First-principles data

Mn₂W (#12) by r2SCAN (remark: doubtful) -> net magnetic moment 0.92 μB per atom
MnFe2Si (Fm-3m), +0.8% biaxial strain in the (110) plane by LDA -> density of states within about 0.2 eV of the Fermi level 1.010 states/eV per atom, mean Fermi velocity 1.337 10⁵ m/s, spin polarisation near the Fermi level 96.37 %, largest spin moment on one atom 2.305 μB
HfAu₄Al₃ (#123) by PBEsol -> density of states within about 0.2 eV of the Fermi level 0.250 states/eV per atom, shear modulus (Hill average) 30.09 GPa, Young's modulus (Hill average) 84.44 GPa, elastic constant C11 195.8 GPa, elastic constant C12 103.9 GPa, elastic constant C13 131.6 GPa
Cu₂Co₂PtNi (#123) by r2SCAN -> density 11.57 g/cm³, mean distance to the nearest neighbour 2.510 Å, lattice constant a 2.597 Å, lattice constant c 10.61 Å, mean distance from the Cu site to its 8 nearest neighbours 2.499 Å